compound & space group & case & method & remark & result \\
\hline
O interstitial near the amorphous Al₂O₃/amorphous InGaZnO₄ interface & - & z = 4.4 Å into a-InGaZnO₄ (z = 0 at interface 1), nearest bonded atoms 2 O at q = +2, 2 Ga and 1 Zn at q = -2 & HSE & one site in one model; the defect moves or rebonds away from this site & net spin moment (charge state 0) 0.00 μB; length of the O atom's shortest bond, to Ga (charge state 0) 1.846 Å; intrinsic atomic orbital (IAO) charge of the O atom (charge state 0) -0.93 e \\
elemental ruthenium (Ru) & P6₃/mmc, No. 194 & ordered alloy with Pt substituting for 1 of 16 Ru atoms, charge-neutral Ru₁₅Pt cell with P6̄m2 symmetry, under [0001] uniaxial tensile stress, remaining stresses zero & r²SCAN & - & true tensile stress (at 1% tensile strain) 5.65 GPa; true tensile stress (at 2.5% tensile strain) 13.6 GPa; true tensile stress (at 5% tensile strain) 25.4 GPa; true tensile stress (at 7.5% tensile strain) 34.6 GPa; true tensile stress (at 8.8% tensile strain) 37.6 GPa; true tensile stress (at 10% tensile strain) 38.6 GPa \\